First-principles data

According to r2SCAN, AlB2-type B₂Zr has an average DOS within approximately ±0.2 eV of the Fermi level of 0.094 states/eV per atom. According to r2SCAN, N₄Nb₂TaZr in P6̄m2 (remark: without LO-TO splitting) has a top zone-centre optical mode of 657 cm-1. At the PBE level, LuAu2 in I4/mmm shows a V/N of 20 Å3/atom. At the GLLB-SC level, Cs₂F₆Si in Fm3̄m shows a me* of 0.54 mₑ.